We ran PBEsol on a (001) slab of Ni3Bi4 in No. 12 (16.3 Å film) and found that its density of states within about 0.2 eV of the Fermi level is 0.597 states/eV per atom. We ran PBEsol on a (001) slab of C49 titanium disilicide (5.3 Å film) and found that its density of states within about 0.2 eV of the Fermi level is 0.512 states/eV per atom. We ran PBEsol on the (110) surface of Fe3Ni2 in C2/m (7.5 Å film) and found that its density of states within about 0.2 eV of the Fermi level is 1.102 states/eV per atom, its spin polarisation near the Fermi level is -65.61 % and its largest spin moment on one atom is 2.812 μB. We ran PBE on AlB2-type zirconium boride and found that its density of states within about 0.2 eV of the Fermi level is 0.101 states/eV per atom. When TiNbCN in P3m1 is calculated with PBEsol, the density of states within about 0.2 eV of the Fermi level is 0.733 states/eV per atom and the mean Fermi velocity is 2.474 10⁵ m/s. When a sheet of ScNbS4 in P2/m (1 layer) is calculated with PBE+D3(BJ), the density of states within about 0.2 eV of the Fermi level is 0.104 states/eV per atom. When a (110) slab of TiCoCuAl in No. 25 (6.5 Å film) is calculated with PBEsol, the density of states within about 0.2 eV of the Fermi level is 0.957 states/eV per atom. When Si3C2Ge in No. 119 is calculated with PBE, the density of states within about 0.2 eV of the Fermi level is 0.184 states/eV per atom.